Calculated properties

zinc-blende gallium antimonide [F-43m, no. 216], Te substitutional on Sb complexed with a Be substitutional on Ga, in its lowest form at each charge; HSE06 (remark: not checked against measurements); change in defect formation energy at -1.5% volumetric strain under hydrostatic deformation, charge state 0: -65 meV; change in defect formation energy at +1.5% volumetric strain under hydrostatic deformation, charge state 0: 61 meV; ΔEf at -2% biaxial strain in the (001) plane, lowest-energy defect orientation, q = 0: -105 meV; ΔEf at +2% biaxial strain in the (001) plane, lowest-energy defect orientation, q = 0: 90 meV; change in defect formation energy at -1% strain under uniaxial stress along [110] for charge state 0, most favorable orientation: -24 meV; change in defect formation energy at +1% strain under uniaxial stress along [110] for charge state 0, most favorable orientation: 22 meV
Ruddlesden-Popper phase Sr5Zr4O13, stress-free, space group Cmc21, the ideal Ruddlesden-Popper cell's axes a ≤ b; r2SCAN+rVV10 (remark: not checked against measurements); average cation–anion–cation bond angle between linked octahedra: 156.4 deg; largest deviation of α, β or γ from 90°: 0.2 deg
amorphous indium zinc oxide with an atomic In:Zn ratio of 1:3, Zn atom (with a share of the trapped electrons; neighbours O at 1.93, 1.95 and 2.08 Å; nearest metal Zn at 2.44 Å; 1.69 Å from the defect) at an O vacancy with one H 3.7 Å away (charge -1; as H on metal; the missing O was bonded to 4 Zn; the metals nearest to the vacant site are Zn at 1.3 Å, Zn at 1.7 Å, Zn at 1.7 Å, Zn at 2.8 Å and In at 3.3 Å); HSE06 on r2SCAN geometries (remark: such values missed their lab check; a learned potential made the glass; it may ionize in a larger cell; metals trap two of the electrons, and in HSE06 such forms are almost never as stable as charge +1; includes a lasting rearrangement of the glass; the sign means little, as η is near 1); ⁶⁷Zn quadrupolar coupling constant C_Q: 25.6 MHz; quadrupole asymmetry parameter η: 0.92
clean Rh(111) surface, C atom (bonded to 3 H and Pt; one of 2 alike) of intact adsorbed Pt(MeCp)Me3, coverage 1.01 per nm²; r2SCAN ΔSCF on r2SCAN+rVV10 geometries (remark: not checked against measurements; partly dissociated, with a bond stretched by over 18%); C 1s binding energy plus the adsorbate-free surface's work function, minus the 1s binding energy of C bonded to 3 H and Pt in gas-phase Pt(MeCp)Me3: -0.99 eV; initial-state part of the C 1s shift (relative to C bonded to 3 H and Pt in gaseous Pt(MeCp)Me3, after adding the adsorbate-free surface's work function): 1.32 eV; final-state (screening) part of the C 1s shift (relative to C bonded to 3 H and Pt in gaseous Pt(MeCp)Me3, after adding the adsorbate-free surface's work function): -2.31 eV
amorphous In-Ga-Zn-O (In:Ga:Zn = 1:2:1), O atom (neighbours Zn at 1.95 Å (which has 4 O), Ga at 1.95 Å (5 O), Ga at 2.02 Å (5 O), Zn at 2.03 Å (4 O)), defect-free, quenched sample 8, 1 eV broadening, energy scale calibrated to ZnO's measured peak; LAK with a full core hole on r2SCAN geometries (remark: such values missed their lab check; a learned potential made the glass); rising-edge energy at 0.25 Mb in the O K-edge absorption spectrum: 532.82 eV; E_centroid (O K-edge XAS, 528–548 eV): 538.76 eV; energy of the 1st of 4 peaks in the oxygen K-edge X-ray absorption spectrum: 534.5 eV; O K-edge XAS peak position (peak 2 of 4): 536.4 eV; O K-edge XANES peak position (peak 3 of 4): 541.0 eV; O K-edge NEXAFS peak position (4th of 4): 545.1 eV
F-43m AlAs host with carbon incorporated at 3.12% of the aluminum lattice positions (6.8×10²⁰ cm⁻³), periodic array of neutral dopants, at the undoped r2SCAN lattice, no spin-orbit coupling; LAK on r2SCAN geometries (remark: not checked against measurements); ΔE_VBM (doped minus undoped, host cores aligned): 0.023 eV; remaining spectral weight at the top of the valence band: 97 %; C-projected weight of the valence-band edge: 0.6 %; energy of the minority-spin valence band edge relative to the majority-spin edge: 0.017 eV; conduction-band shift ΔEc relative to the undoped crystal, aligned at the host cores: -0.024 eV; unfolded spectral weight of the conduction band minimum: 91 %
H interstitial near the interface between Al2O3 and In-terminated InP(001), 1.5 Å into the InP from interface 2, the lower cation-terminated (001) face of InP against Al2O3, bonded to 1 P at charge +1, bonded to 2 In at charge -1; HSE06 (remark: one site in one model; one charge is only metastable; this method missed its lab check); ε(+1/0) − E_VBM, InP: 1.77 eV; Ec − E(+1/0), InP: -0.44 eV; (+1/0) charge transition level above the VBM of amorphous Al2O3: 3.06 eV; thermodynamic transition level (+1/0), energy below the conduction band minimum of amorphous Al2O3: 2.37 eV; ε(+1/-1) − E_VBM, InP: 1.66 eV; Ec − E(+1/-1), InP: -0.34 eV
monoclinic ZrO2 [P21/c], Nb on Zr's site next to Sr on Zr's site, charge 0, spin 1/2, about C1 symmetry, nucleus: Zr with 7 O at 2.03 to 2.48 Å, 2.04 Å from the atom with the most spin; HSE06 (remark: this charge is never the stable one; the isotropic part is numerically unsure by about 3 MHz; the isotropic part lacks core polarization); smallest-magnitude principal value of the ⁹¹Zr hyperfine tensor: 13.5 MHz; ⁹¹Zr principal hyperfine coupling constant of intermediate magnitude: 14.8 MHz; largest-magnitude principal value of the ⁹¹Zr hyperfine tensor: 16.5 MHz